1. Lu2Zn2O5 (C2/m): r2SCAN ΔH_f -2.80 eV per atom
2. Rb7K2Pt2C4I5 (P21/m): r2SCAN+rVV10 ΔH_f -0.90 eV per atom
3. SrY2BeO5 (Pnma), NSP calculation: r2SCAN ΔH_f -3.34 eV per atom
4. SrCuIn5 (I4mm), no spin: r2SCAN ΔH_f -0.25 eV per atom
5. Mn2Cu (Fddd): r2SCAN ΔH_f -0.02 eV per atom
6. HfMoO5 (P21/c): r2SCAN+rVV10 ΔH_f -2.81 eV per atom
7. Sc2HPO (P3m1): r2SCAN+D4 ΔH_f -2.08 eV per atom
8. Mg3SiPN5 (P1): r2SCAN+rVV10 ΔH_f -1.25 eV per atom
9. NiCoScF7 (C2221): r2SCAN+U ΔH_f -3.07 eV per atom
10. MoAgSi2 (P4/nmm): r2SCAN ΔH_f -0.32 eV per atom
11. La7B (R-3m): r2SCAN ΔH_f 0.04 eV per atom
12. kappa-aluminium oxide, NSP calculation: r2SCAN ΔH_f -3.28 eV per atom [expt.: Al2O3 (κ, Pna21): formation enthalpy = -1662 kJ/mol (298.15 K)]
13. Cu2IrMoRe2S8 (I-42m): r2SCAN ΔH_f -0.60 eV per atom
14. ZrRuF8 (P2/m): r2SCAN+rVV10 ΔH_f -2.98 eV per atom
15. Ca3RhBi3 (R-3m): r2SCAN ΔH_f -0.77 eV per atom
16. Mn2CoIrSi2 (Pmn21): r2SCAN ΔH_f -0.57 eV per atom